Simulation summary

NbSSe, niobium-site tantalum (Ta_Nb) in a sheet, under +1% of biaxial strain in its plane, 25% Ta by PBE (remark: doubtful) -> DOS within ~0.4 eV of E_F 0.646 states/eV per atom
NbWO4 in Cmmm, (010) surface, 14.1 Å film by LDA -> DOS within ~0.2 eV of E_F 0.491 states/eV per atom
3R-AgAlO2(11-20) slab, 5.8 Å film by PBE -> average nearest-neighbour interatomic distance 1.890 Å, z_max − z_min of the slab's atomic positions 4.660 Å, shortest nearest-neighbor distance 1.786 Å
BaCu2Se2 in #139, selenium-site chlorine (Cl_Se), 1 in 10 by PBE+D3(BJ) (remark: doubtful: it includes the strain energy of another functional's geometry) -> energy of substitution 0.52 eV
PbSnSeTe in R3m, Bi substituting for Sn, 1 in 7 by PBEsol (remark: doubtful: the cells may differ in a second way, such as a distortion that only some of them made, so their differences needn't come from the stated change) -> calculated widest band gap in the vicinity of the Fermi level 0.233 eV
WMoP3As in Cm by PET-OMAD-S (machine-learned potential) -> compression modulus 174 GPa
RuSn2 in #140, tin-site arsenic (As_Sn), 25% As by PBEsol -> DOS within ~0.4 eV of E_F 0.538 states/eV per atom
Li2Al2Se3S in #6 by PBE -> directionally averaged hole effective mass (harmonic mean) 0.774 m_e, shear modulus (VRH average) 15.69 GPa, aggregate Young's modulus Y (VRH) 40.40 GPa, maximum zone-centre vibrational frequency of the computational cell 528.7 cm⁻¹, E_mix (ref. LiAlS2 and LiAlSe2, both R3m) -17.88 meV/atom
ordered Ta0.5Nb0.5C in #166 by optB88-vdW -> DOS within ~0.4 eV of E_F 0.342 states/eV per atom
TiCrH in Amm2, (110) surface, 8.7 Å film by PBEsol (remark: doubtful) -> DOS within ~0.2 eV of E_F 0.872 states/eV per atom
SnSSe in #156 by LDA -> formation energy -0.42 eV/atom
Sn3GeO8 in Immm, neutral O interstitial, 24-atom cell by HSE06@PBE -> calculated widest band gap in the vicinity of the Fermi level 2.846 eV, calculated gap between the highest occupied and lowest unoccupied levels 2.846 eV